{"formula": "low-density amorphous InGaZnO4 (5.24 g/cm³)", "case": "In atom (bonded to 5 O; 3.75 Å from the defect) at an O vacancy (charge 0; the missing O was bonded to 2 Ga and 1 Zn; nearest metals Zn at 1.4 Å, Ga at 1.7 Å, Ga at 2.8 Å, Ga at 3.6 Å and In at 3.7 Å)", "xc": "HSE06 on r²SCAN geometries", "remark": "such values missed their lab check, which had only other elements; a learned potential made the glass", "¹¹⁵In quadrupolar coupling constant C_Q [MHz]": 233}
{"formula": "indium gallium oxide (amorphous, 3 In per 1 Ga)", "case": "In atom (bonded to 6 O; 3.43 Å from the defect) at an O vacancy holding two H (charge +2; as one H on metal and a hydroxyl; the missing O was bonded to 3 In; nearest metals In at 1.8 Å, In at 2.2 Å, In at 2.3 Å, In at 3.7 Å and In at 3.7 Å)", "xc": "DFT-r2SCAN", "remark": "such values missed their lab check, which had only other elements; a learned potential made the glass", "¹¹⁵In quadrupolar coupling constant C_Q [MHz]": 175, "asymmetry ηQ of the quadrupole coupling tensor": 0.80}
{"formula": "In-Ga-Zn oxide (amorphous, 4:2:3 metal atomic ratio)", "case": "In atom (bonded to 5 O; 3.73 Å from the defect) at an O vacancy holding one H (charge +1; as H on metal; the missing O was bonded to 1 In, 1 Ga and 2 Zn; nearest metals Zn at 1.9 Å, Zn at 2.0 Å, Ga at 2.9 Å, Ga at 3.0 Å and In at 3.7 Å)", "xc": "DFT-r2SCAN", "remark": "such values missed their lab check, which had only other elements; a learned potential made the glass; includes a lasting rearrangement of the glass", "¹¹⁵In quadrupolar coupling constant C_Q [MHz]": 187, "asymmetry ηQ of the quadrupole coupling tensor": 0.87}
{"formula": "amorphous In-Zn oxide (In:Zn = 5:1)", "case": "In atom (bonded to 6 O at 2.12 to 2.26 Å), defect-free, quenched sample 1", "xc": "LAK on r²SCAN geometries", "remark": "such values missed their lab check, which had only other elements; a learned potential made the glass", "¹¹⁵In quadrupolar coupling constant C_Q [MHz]": 147}
{"formula": "indium gallium oxide (amorphous, 1 In per 2 Ga)", "case": "In atom (bonded to 5 O at 2.05 to 2.27 Å), defect-free quenched configuration #2", "xc": "DFT-r2SCAN", "remark": "such values missed their lab check, which had only other elements; a learned potential made the glass", "¹¹⁵In quadrupolar coupling constant C_Q [MHz]": -306, "asymmetry ηQ of the quadrupole coupling tensor": 0.06}
{"formula": "In-Ga-Zn oxide (amorphous, 3:1:2 metal atomic ratio)", "case": "In atom (bonded to 5 O at 2.08 to 2.23 Å), defect-free quenched configuration #4", "xc": "HSE06 on r²SCAN geometries", "remark": "such values missed their lab check, which had only other elements; a learned potential made the glass; the sign means little, as η is near 1", "¹¹⁵In quadrupolar coupling constant C_Q [MHz]": -153}
{"formula": "In2O3 in the amorphous phase", "case": "In atom (neighbours O at 2.03, 2.05, 2.15, 2.20 and 2.22 Å; nearest metal In at 3.12 Å; 2.31 Å from the defect) at an O vacancy (charge +2; the missing O was bonded to 4 In; nearest metals In at 1.9 Å, In at 2.3 Å, In at 2.6 Å, In at 2.8 Å and In at 3.0 Å)", "xc": "HSE06 on r²SCAN geometries", "remark": "such values missed their lab check, which had only other elements; a learned potential made the glass", "¹¹⁵In quadrupolar coupling constant C_Q [MHz]": 247, "asymmetry ηQ of the quadrupole coupling tensor": 0.86}
{"formula": "indium zinc oxide (amorphous, 1 In per 3 Zn)", "case": "In atom (bonded to 5 O; 3.99 Å from the defect) at an O vacancy holding one H (charge -1; as H on metal; the missing O was bonded to 1 In and 3 Zn; nearest metals Zn at 2.0 Å, Zn at 2.1 Å, Zn at 2.4 Å, In at 2.5 Å and Zn at 3.1 Å)", "xc": "DFT-r2SCAN", "remark": "such values missed their lab check, which had only other elements; a learned potential made the glass; it may ionize in a larger cell; metals trap two of the electrons, and in HSE06 such forms are almost never as stable as charge +1; includes a lasting rearrangement of the glass", "¹¹⁵In quadrupolar coupling constant C_Q [MHz]": -150, "asymmetry ηQ of the quadrupole coupling tensor": 0.78}
{"formula": "In-Ga-Zn oxide (amorphous, 5:1:6 metal atomic ratio)", "case": "In atom (bonded to 6 O at 2.13 to 2.24 Å), defect-free quenched configuration #2", "xc": "r²SCAN with semicore states", "remark": "such values missed their lab check, which had only other elements; a learned potential made the glass", "¹¹⁵In quadrupolar coupling constant C_Q [MHz]": -85}
{"formula": "In-Ga-Zn oxide (amorphous, 4:1:1 metal atomic ratio)", "case": "In atom (bonded to 6 O; 3.82 Å from the defect) at interstitial H (charge -1; as H on metal; nearest metals In at 1.8 Å, In at 2.0 Å, In at 2.9 Å, In at 3.0 Å and Ga at 3.0 Å)", "xc": "HSE06 on r²SCAN geometries", "remark": "such values missed their lab check, which had only other elements; a learned potential made the glass; usually not the lowest form at this charge", "¹¹⁵In quadrupolar coupling constant C_Q [MHz]": 284}
{"formula": "In-Ga-Zn oxide (amorphous, 3:1:1 metal atomic ratio)", "case": "In atom (bonded to 6 O; 3.78 Å from the defect) at interstitial H (charge -1; as H on metal; nearest metals In at 1.8 Å, Ga at 1.8 Å, In at 3.1 Å, Ga at 3.1 Å and In at 3.4 Å)", "xc": "DFT-r2SCAN", "remark": "such values missed their lab check, which had only other elements; a learned potential made the glass; usually not the lowest form at this charge", "¹¹⁵In quadrupolar coupling constant C_Q [MHz]": -185, "asymmetry ηQ of the quadrupole coupling tensor": 0.61}
{"formula": "indium zinc oxide (amorphous, 1 In per 5 Zn)", "case": "In atom (with a share of the trapped electrons; neighbours O at 2.20, 2.20, 2.25 and 2.46 Å; nearest metal Zn at 2.85 Å; 3.07 Å from the defect) at interstitial H (charge -1; as a hydroxyl; nearest metals Zn at 2.3 Å, Zn at 2.4 Å, Zn at 2.4 Å, Zn at 2.5 Å and In at 2.8 Å)", "xc": "HSE06 on r²SCAN geometries", "remark": "such values missed their lab check, which had only other elements; a learned potential made the glass; it may ionize in a larger cell; metals trap two of the electrons, and in HSE06 such forms are almost never as stable as charge +1; the sign means little, as η is near 1", "¹¹⁵In quadrupolar coupling constant C_Q [MHz]": 155, "asymmetry ηQ of the quadrupole coupling tensor": 0.98}
{"formula": "amorphous In-Ga-Zn oxide (In:Ga:Zn = 5:1:3)", "case": "In atom (with a share of the trapped electrons; neighbours O at 2.11, 2.14, 2.16 and 2.16 Å; nearest metal In at 2.80 Å; 5.32 Å from the defect) at interstitial H (charge -1; as a hydroxyl; nearest metals Ga at 2.4 Å, Ga at 2.6 Å, Zn at 2.6 Å, In at 2.7 Å and In at 2.8 Å)", "xc": "HSE06 on r²SCAN geometries", "remark": "such values missed their lab check, which had only other elements; a learned potential made the glass; it may ionize in a larger cell; metals trap two of the electrons, and in HSE06 such forms are almost never as stable as charge +1; includes a lasting rearrangement of the glass", "¹¹⁵In quadrupolar coupling constant C_Q [MHz]": 227, "asymmetry ηQ of the quadrupole coupling tensor": 0.28}
{"formula": "In-Ga-Zn oxide (amorphous, 10:1:1 metal atomic ratio)", "case": "In atom (neighbours O at 2.08, 2.11, 2.21, 2.23 and 2.43 Å; H at 1.87 Å; nearest metal In at 3.11 Å; 1.87 Å from the defect) at interstitial H (charge -1; as H on metal; nearest metals In at 1.9 Å, In at 2.2 Å, In at 2.6 Å, In at 3.2 Å and In at 3.3 Å)", "xc": "DFT-r2SCAN", "remark": "such values missed their lab check, which had only other elements; a learned potential made the glass; usually not the lowest form at this charge", "¹¹⁵In quadrupolar coupling constant C_Q [MHz]": 364, "asymmetry ηQ of the quadrupole coupling tensor": 0.55}
{"formula": "indium gallium oxide (amorphous, 1 In per 1 Ga)", "case": "In atom (neighbours O at 2.03, 2.12, 2.13, 2.23 and 2.29 Å; nearest metal Ga at 3.09 Å; 2.73 Å from the defect) at interstitial H (charge +1; as a hydroxyl; nearest metals Ga at 2.4 Å, In at 2.7 Å, In at 2.8 Å, Ga at 3.1 Å and Ga at 3.3 Å)", "xc": "DFT-r2SCAN", "remark": "such values missed their lab check, which had only other elements; a learned potential made the glass", "¹¹⁵In quadrupolar coupling constant C_Q [MHz]": -154, "asymmetry ηQ of the quadrupole coupling tensor": 0.61}
{"formula": "In-Ga-Zn oxide (amorphous, 2:2:1 metal atomic ratio)", "case": "In atom (bonded to 5 O at 2.08 to 2.18 Å), defect-free quenched configuration #4", "xc": "r²SCAN with semicore states", "remark": "such values missed their lab check, which had only other elements; a learned potential made the glass", "¹¹⁵In quadrupolar coupling constant C_Q [MHz]": 250}
{"formula": "amorphous In-Ga oxide (In:Ga = 2:1)", "case": "In atom (bonded to 6 O; 3.47 Å from the defect) at interstitial H (charge +1; as a hydroxyl; nearest metals Ga at 2.5 Å, Ga at 2.6 Å, Ga at 2.6 Å, In at 2.8 Å and In at 2.9 Å)", "xc": "DFT-r2SCAN", "remark": "such values missed their lab check, which had only other elements; a learned potential made the glass", "¹¹⁵In quadrupolar coupling constant C_Q [MHz]": 230, "asymmetry ηQ of the quadrupole coupling tensor": 0.73}
{"formula": "amorphous In-Ga-Zn oxide (In:Ga:Zn = 2:1:3)", "case": "In atom (bonded to 6 O; 3.00 Å from the defect) at an O vacancy holding two H (charge +2; as one H on metal and a hydroxyl; the missing O was bonded to 1 In and 2 Zn; nearest metals Zn at 1.9 Å, In at 2.2 Å, Zn at 2.4 Å, In at 3.1 Å and Zn at 3.6 Å)", "xc": "LAK on r²SCAN geometries", "remark": "such values missed their lab check, which had only other elements; a learned potential made the glass", "¹¹⁵In quadrupolar coupling constant C_Q [MHz]": -99}
{"formula": "In-Ga-Zn oxide (amorphous, 2:1:1 metal atomic ratio)", "case": "In atom (with a share of the trapped electrons; neighbours O at 2.11, 2.13 and 2.31 Å; nearest metal In at 2.95 Å; 3.27 Å from the defect) at interstitial H (charge -1; as a hydroxyl; nearest metals In at 2.4 Å, In at 2.6 Å, Zn at 2.6 Å, In at 2.6 Å and In at 3.3 Å)", "xc": "HSE06 on r²SCAN geometries", "remark": "such values missed their lab check, which had only other elements; a learned potential made the glass; it may ionize in a larger cell; metals trap two of the electrons, and in HSE06 such forms are almost never as stable as charge +1", "¹¹⁵In quadrupolar coupling constant C_Q [MHz]": 312, "asymmetry ηQ of the quadrupole coupling tensor": 0.58}